First-principles data

MACE-MPA-0 (machine-learned potential) gives trigonal Cd5MgS3Te3 (P3m1, No. 156) a G_Hill of 13.71 GPa, an isotropic Young's modulus in the Voigt–Reuss–Hill (VRH) scheme of 36.89 GPa, an elastic modulus C11 of 58.28 GPa, an elastic modulus C12 of 31.95 GPa, an elastic modulus C13 of 27.84 GPa and an elastic modulus C33 of 66.67 GPa. LDA predicts that monoclinic C2H6O6 (P21/c, No. 14) (remark: doubtful) has a harmonic mean of the directional hole effective masses of 1.686 mₑ. PBEsol+D3(BJ) gives trigonal Ge3S4Te2 (P3m1, No. 156) (+1% (0001) biaxial strain) a D(E) averaged from about 0.2 eV below to about 0.2 eV above EF of 0.521 states/eV per atom. r²SCAN predicts that trigonal Ba2MnO2SSeZn (P3m1, No. 156) (spin-polarized, FM) has an a-axis length of 4.159 angstrom, a length of lattice vector c of 24.26 angstrom, a density of 4.916 g/cm3 and a mean nearest-neighbour (NN) spacing of 2.225 angstrom. mBEEF predicts that monoclinic Al2K2SSe3 (Pm, No. 6) has an average electron effective mass of 0.36 mₑ. HSE06 gives tetragonal GeSe4Sn (P-42c, No. 112) a calculated minimum direct band gap of 1.226 eV and a harmonic mean of the directional hole effective masses of 0.366 mₑ. HSE06 gives BaTiPb2O6 (F-43m) an average volume per atom of 14 Å^3/atom. PET-OMat-S (machine-learned potential) gives orthorhombic NbSn2 (Fddd, No. 70) (+1.6% (001) biaxial strain) an E_strained − E_unstrained of 6.768 meV atom⁻¹ and an average in-plane normal stress (+ tensile, − compressive) of 2.852 GPa. r²SCAN gives hexagonal CuNaSe (P63/mmc, No. 194) an average electron effective mass of 0.09 mₑ. rev-vdW-DF2 gives hexagonal SSeW (P-6m2, No. 187) (+1% (0001) biaxial strain) an average volume per atom of 20 Å^3/atom. HSE06@PBE gives cubic AgF6GeTl (F-43m, No. 216) a calculated band gap Eg of 5.1 eV. LDA gives cubic Pt7Sn (Fm-3m, No. 225) a Poisson's ratio (Voigt–Reuss–Hill average) of 0.398, a polycrystalline P-wave velocity of 4.193 km/s, a polycrystalline transverse sound velocity of 1.728 km/s and a Debye characteristic temperature from elastic data of 234.5 K.